First-principles data

r²SCAN+rVV10 run on Dy₂NdK₃Se₆ [C2/m, monoclinic] finished: electron effective mass along a = 0.46 mₑ, effective mass of electrons along the crystallographic b axis = 0.46 mₑ, m_e* (⊥ ab) = 0.72 mₑ
r²SCAN+U run on FeNpTiO6 [P42nm] finished: effective mass of electrons in the (001) plane = 5.0 mₑ, electron effective mass m_e* along the c direction = 6.2 mₑ
r²SCAN+rVV10 run on C₈H₇IO [Cc, monoclinic] finished: electron m* at 15° relative to the a axis = 8.6 mₑ, effective mass of electrons along the crystallographic b axis = 23 mₑ, electron effective mass along a direction 15° from the reciprocal axis c* = 26 mₑ
r2SCAN run on CaSnS₂O₈ [P-3m1, trigonal] finished: effective mass of electrons in the (001) plane = 1.1 mₑ, electron effective mass m_e* along the c direction = 19 mₑ